{"formula": "AuPd4La", "sg": "F-43m", "xc": "DFT (r2SCAN)", "reflectance dip wavelength [nm]": 680, "dip reflectivity R_dip [%]": 51}